Simulation summary

Within rev-vdW-DF2, SiI₃CH₃* on the Si-terminated hexagonal MoSi₂(101̄1) surface is found to have an intramolecular C–H bond length of the adsorbed species of 1.10 Å, an intramolecular C–Si bond length of the adsorbed species of 1.86 Å and a length of the longest Si-I bond within the adsorbed species of 2.49 Å.